Compound	Functional	Ideal work of separation [J/m^2]	Closest atomic contact across the interface [Å]	Interfacial dipole [eV]
tetragonal BaTiO₃(100)/SnTe(100) interface	r2SCAN+rVV10	0.57	2.21	-0.28